We ran PBE0-D3(BJ)/SMD//B3LYP-D4 on the aqueous cleavage of the Si-N bond of SiF2-NH in the ring SiF2NH(SiH2NH)3 (a cluster model of silicon nitride) by OH⁻ (3 further explicit waters, etchant at 1 mol/L, a second alternative to the lowest path found, associative path) (remark: this method missed its lab check; ωB97M-V's Si-N barriers are far below those from measured etch rates) and found that its Gibbs energy barrier at 25 °C (largest rise from the reactants or any minimum reached first) is 58.3 kJ/mol. When Ti-O bond breaking by F⁻(aq) in TiO2 modeled as a Ti(OH)3-OTi(OH)3 cluster (no additional explicit waters, 1 M etchant, path with the incoming group binding the metal first) is calculated with ωB97M-V/SMD//B3LYP-D4 (remark: this method missed its lab check; the metal has fewer neighbors than in many solids, so may react far more easily than its film; the metal may hold too few waters; with so few waters the barrier may be far off; ωB97M-V's barriers on metals are below measured ones; forms with a further bridge, which can be much lower, were left out), the Gibbs energy barrier at 25 °C (largest rise from the reactants or any minimum reached first) is 45.0 kJ/mol and the log10 of the Eyring rate per bond in s⁻¹ (25 °C, 1 mol/L of etchant) is 4.9. When the aqueous cleavage of the Si-N bond of the silicon-rich nitride cluster model Si(SiH3)3-NHSiH3 by H3PO4 (extra explicit H2O: 3, etchant: 1 mol/L, pathway: direct, no adduct) is calculated with ωB97M-V/SMD//B3LYP-D4 (remark: this method missed its lab check; rough, as its top isn't a saddle; ωB97M-V's Si-N barriers are far below those from measured etch rates), the Gibbs energy barrier at 25 °C (largest rise from the reactants or any minimum reached first) is 56.5 kJ/mol, the log10 of the Eyring rate per bond in s⁻¹ (25 °C, 1 mol/L of etchant) is 2.9 and the log10 of the second-order Eyring rate constant per bond in L mol⁻¹ s⁻¹ (25 °C, dilute limit) is 2.9. We ran LC-ωPBE-D3(BJ)/SMD//B3LYP-D4 on the aqueous cleavage of the In-O bond of In(OH)F(H2O)-OIn(OH)2(H2O) (a cluster model of In2O3) by HF with H3O⁺ (3 further explicit waters, etchant at 1 mol/L, its parts already together, a path on which the metal first binds the new group) (remark: this method missed its lab check; a structure keeps a stray imaginary mode; the metal has fewer neighbors than in many solids, so may react far more easily than its film; the metal may hold too few waters; ωB97M-V's barriers on metals are below measured ones; forms with a further bridge, which can be much lower, were left out) and found that its Gibbs energy barrier at 25 °C (largest rise from the reactants or any minimum reached first) is 52.5 kJ/mol and its log10 of the Eyring rate per bond in s⁻¹ (25 °C, 1 mol/L of preassociated etchant) is 3.6.